Calculated properties

| formula | space group | case | functional | remark | ΔE_f [eV] |
|---|---|---|---|---|---|
| monoclinic ordered In0.5Al0.5P0.25Sb0.75 | Pm, #6 | neutral Sb vacancy (V_Sb) (site 1 of 3), 32-atom supercell, referenced to the pure elements | PET-OMat-S (machine-learned potential) | - | 1.21 |
| RhTe6Cl3 | R-3c | neutral Te interstitial, 40-atom cell, from the pure elements | HSE06+D3(BJ) | doubtful: it includes the strain energy of another functional's geometry | 0.72 |
| Y6ScAlN8 | P2/m | neutral Sc-on-Y antisite (site 1 of 4), 32-atom cell, from the pure elements | MACE-MPA-0 (machine-learned potential) | - | -0.50 |
| monoclinic Fr2GeAs2 | C2/c, #15 | neutral Ge interstitial (Ge_i), 30-atom supercell, referenced to the pure elements | r2SCAN | - | 1.81 |
| rhombohedral B4PAs2Sb | R3m, #160 | neutral Sb on the P site (Sb_P), 32-atom supercell, referenced to the pure elements | HSE06 | doubtful: it includes the strain energy of another functional's geometry | 1.46 |
| tetragonal Sn3Pd4Sr2As | P-4m2, #115 | neutral Sn vacancy (V_Sn) (5-fold site), 30-atom supercell, referenced to the pure elements | PET-OMat-S (machine-learned potential) | - | 1.90 |
| tetragonal Ga2Co2Sr | I4/mmm, #139 | neutral Co on the Ga site (Co_Ga), 25-atom supercell, referenced to the pure elements | HSE06 | doubtful: it includes the strain energy of another functional's geometry | -4.71 |
| monoclinic ordered GeSb2S0.5Te3.5 | Cm, #8 | neutral Te vacancy (V_Te) (site 3 of 7), 42-atom supercell, referenced to the pure elements | LDA | doubtful: it includes the strain energy of another functional's geometry | 1.63 |
| tetragonal ordered In0.4Al0.6P | I-4m2, #119 | neutral P vacancy (V_P) (next to 2 Al and 2 In), 30-atom supercell, referenced to the pure elements | r2SCAN | - | 3.71 |
| MgZn2SeTe2 | P3m1 | neutral Zn interstitial, 24-atom cell, from the pure elements | r2SCAN | - | 2.34 |
| CaFe4Al8 | I4/mmm | neutral Al vacancy (10-fold site), 26-atom cell, from the pure elements | r2SCAN | - | 2.48 |
| tetragonal IrTi2 | I4/mmm, #139 | neutral Ti vacancy (V_Ti), 27-atom host supercell, Ir-rich regime | LDA | doubtful: it includes the strain energy of another functional's geometry | 3.17 |
| W9NiSi6 | C2 | neutral Si vacancy (next to 2 Si and 8 W), 32-atom cell, from the pure elements | r²SCAN+rVV10 | doubtful: it includes the strain energy of another functional's geometry | 1.79 |
| hexagonal AuTa4C2P | P-6m2, #187 | neutral Au on the Ta site (Au_Ta) (site 1 of 2), 32-atom supercell, referenced to the pure elements | PBEsol | - | 5.57 |
| orthorhombic RhTi2 | Cmcm, #63 | neutral Ti vacancy (V_Ti) (next to 6 Rh and 8 Ti), 36-atom host supercell, Ti-rich regime | PBEsol | - | 2.58 |
| hexagonal YLa3O6 | P-6m2, #187 | neutral Y on the La site (Y_La) (site 2 of 3), 30-atom supercell, referenced to the pure elements | r2SCAN | - | -0.11 |